Simulation summary

Within PBEsol ΔSCF on r²SCAN+rVV10 geometries, a C atom (in a molecule with no bond to the surface; bonded to 2 H and 2 C; one of 2 alike) of intact adsorbed trimethyl(pyrrolidino)silane on amorphous SiO2 bearing 4.1 OH groups per square nanometer (surface coverage 0.69 nm⁻²) (remark: its lab check passed, but had no case like this; one small patch, and a learned potential made the glass; the surface is metastable, as it has a lower form; at best metastable, as a reacted form is lower) is found to have a core-level C 1s binding energy (from the vacuum level of the adsorbate-free surface, calibrated to one measured line) of 290.16 eV.